1. KCuHfF7 [No. 63]: r2SCAN+U formation energy -3.3 eV per atom
2. HgCdPBr [No. 51]: r2SCAN+rVV10 formation energy -0.4 eV per atom
3. NbFeNi4 [No. 216]: DFT (r2SCAN) formation energy -0.1 eV per atom
4. CsPF6 [No. 166]: DFT (r2SCAN) formation energy -3.0 eV per atom [observed: CsPF6 (Fm-3m): formation enthalpy -2379 kJ/mol (298 K)]
5. CoNi3 [No. 194]: DFT (r2SCAN) formation energy 0.0 eV per atom
6. La2AcGaN4 [No. 63]: DFT (r2SCAN) formation energy -1.2 eV per atom
7. K2Ag2Br5 [P4/mmm]: r2SCAN+rVV10 formation energy -1.1 eV per atom
8. D022 HfAl3: DFT (r2SCAN) formation energy -0.4 eV per atom
9. Sm2Co3Ge5 [No. 72]: DFT (r2SCAN) formation energy -0.5 eV per atom
10. Ba2MgAu3Sb4 [P-4m2]: r2SCAN+rVV10 formation energy -0.7 eV per atom
11. C9H15BN8 [No. 2]: r2SCAN+rVV10 formation energy -0.1 eV per atom
12. SrLaSe2F [No. 129]: r2SCAN+rVV10 formation energy -2.9 eV per atom
13. Sr2YbAsCl3 [No. 123]: r2SCAN+rVV10 formation energy -2.3 eV per atom
14. KPb2InBr6 [No. 146]: r2SCAN+rVV10 formation energy -1.1 eV per atom
15. cubic Laves phase LaAl2: DFT (r2SCAN) formation energy -0.5 eV per atom [observed: formation enthalpy -36 kcal/mol (298 K)]
16. CuSbTe2 [No. 166]: r2SCAN+rVV10 formation energy 0.0 eV per atom
17. Heusler LiPd2Ge: DFT (r2SCAN) formation energy -0.6 eV per atom
18. Y3Pd2Zn3 [P-62m]: DFT (r2SCAN) formation energy -0.6 eV per atom
19. Cs2Bi2Al2O7 [No. 164]: DFT (r2SCAN) formation energy -2.2 eV per atom
20. Ca8NiCu2 [No. 12]: r2SCAN+rVV10 formation energy 0.0 eV per atom
21. C22H26F6N6O8PtS2 [No. 2]: r2SCAN+rVV10 formation energy -0.5 eV per atom
22. AgAlO2 [No. 122]: DFT (r2SCAN) formation energy -2.1 eV per atom
23. VNi5Rh2 [Pbam]: DFT (r2SCAN) formation energy -0.1 eV per atom
24. Rb2CdU3S8 [No. 160]: r2SCAN+rVV10 formation energy -1.6 eV per atom
25. La3Ir2B2N3 [No. 139]: DFT (r2SCAN) formation energy -1.3 eV per atom
26. Au2Zn2Ga [No. 59]: DFT (r2SCAN) formation energy -0.2 eV per atom
27. Ca5SnCl12 [No. 12]: r2SCAN+rVV10 formation energy -2.5 eV per atom
28. CsTlHgS2 [No. 13]: r2SCAN+rVV10 formation energy -0.7 eV per atom
29. Mn2O3F [No. 5]: r2SCAN+U formation energy -2.1 eV per atom
30. NiAuIn [No. 74]: DFT (r2SCAN) formation energy -0.2 eV per atom
31. ZrMo6S8 [No. 148]: DFT (r2SCAN) formation energy -0.9 eV per atom
32. CaPt2AuO6 [No. 65]: DFT (r2SCAN) formation energy -1.1 eV per atom